Computed values

Y3Pt2Sn4 intermetallic (C2/m) | r2SCAN | D(E_F): 0.42 per eV per atom
potassium magnesium sulfide (K6MgS4) (P6_3mc) | r²SCAN+rVV10 | average net Bader charge per K atom: 0.78 e | average net Bader charge per Mg atom: 1.65 e | average net Bader charge per S atom: -1.59 e
C12H16N2O4Se (C2) | r²SCAN+rVV10 | electron m* (∥ b): 1.5 m_0 | electron mass 2° off the c-axis: 1.9 m_0 | CB effective mass m_e* at 2° from the a* direction: 10 m_0
Ta6VW intermetallic (I4/mmm) | r2SCAN | average net Bader charge per Ta atom: 0.11 e | average net Bader charge per V atom: 0.49 e | average net Bader charge per W atom: -1.13 e
RbK2PuF6 (P21/c) | r2SCAN | μ_0M_s: 0.28 T
strontium silver iron nitride (Sr2AgFe2N3) (C2/c) | r2SCAN | compression modulus: 82 GPa
LuPb3 intermetallic (Pm-3m) | r2SCAN | unscreened Drude plasma frequency ħω_p: 7.09 eV | lowest volume plasmon energy E_p: 13.29 eV | plasmonic FOM (−Re ε/Im ε) at 633 nm: 0.85 | solar absorptivity of the opaque material: 25 % | visible light transmission (VLT) through a 10 nm film: 19 % | average interband dielectric loss factor ε″ over the 800–2500 nm band: 46
thallium barium bismuth sulfide (TlBa2BiS5) (Cmc2_1) | r²SCAN+rVV10 | zz component of the Tl electric-field-gradient tensor in its principal axis system: 26.2 ×10²¹ V/m² | Tl-site field-gradient asymmetry parameter: 0.66 | zz component of the Bi electric-field-gradient tensor in its principal axis system: -23.2 ×10²¹ V/m² | Bi-site field-gradient asymmetry parameter: 0.09 | Bi NQCC (absolute value): 237 MHz | maximum bismuth nuclear quadrupole resonance (NQR) frequency: 39.5 MHz
thallium bismuth fluoride (Tl4BiF7) (C2/m) | r²SCAN+rVV10 | E above hull: 84 meV per atom | E_coh: 3.59 eV atom⁻¹ | crystallographic density D_x: 7.87 g/cm^3 | SOC-corrected formation energy: -1.967 eV atom⁻¹
hexagonal BaTiS3 (P63/mmc) | r2SCAN | zz component of the Ba electric-field-gradient tensor in its principal axis system: 5.64 ×10²¹ V/m² | Ba-site field-gradient asymmetry parameter: 0.00 | Ba NQCC (absolute value): 32.2 MHz | maximum barium nuclear quadrupole resonance (NQR) frequency: 16.1 MHz | zz component of the Ti electric-field-gradient tensor in its principal axis system: -2.20 ×10²¹ V/m² | Ti-site field-gradient asymmetry parameter: 0.00
ScTiAg4Al2 (P4/mmm) | r2SCAN | V/N: 17 Å³ per atom
YZnGa2Al (I-4m2) | r2SCAN | optical dielectric constant (real part, 633 nm): 0.58 | ε_2 at 633 nm: 23
Pb(AsF6)2 (P-4m2) | r²SCAN shifted to the HSE06 gap + spin-orbit coupling | ordinary index n_o at 589 nm (E ⊥ c): 1.49 | refractive index n_c at 589 nm: 1.50
Sc4IrBi (P21/m) | r2SCAN | Fermi-level DOS including spin-orbit effects: 0.77 per eV per atom
C16H14CdO7 (P-1) | r²SCAN+rVV10 | ΔE_f: -0.4 eV atom⁻¹
zinc chromium oxide (Zn2Cr2O7) (C2/c) | HSE06 | largest sphere-integrated Cr moment magnitude: 0.79 μB